We ran r²SCAN on RbBrF2 (R-3m) and found that its cell volume per atom is 27 Å³/atom.
We ran PBEsol on MoRh (Cmmm) and found that its cell volume per atom is 14 Å³/atom.
We ran BEEF-vdW on Ni3Si (P63/mmc) and found that its cell volume per atom is 11 Å³/atom.
We ran HISS+SOC on ordered Ba0.5Sr0.5SO4 (R-3) and found that its cell volume per atom is 15 Å³/atom.